Task: estimate the vdW-DF3-opt2 result for BaSn2As2 (R-3m).
Answer: atomic volume 29.6 Å³/atom

Q: What does AMSET (r²SCAN's bands fitted to HSE06's, with spin-orbit coupling) give for 2H-molybdenum sulfide selenide (temperature: 300, bands: hse06, carriers: holes, doping: 19)?
A: The polar optical phonon scattering rate of holes in the pure crystal at 300 K is 1.8 per ps and the Seebeck coefficient calculated with AMSET at 300 K and a hole concentration of 10¹⁹ cm⁻³ is 312 μV/K.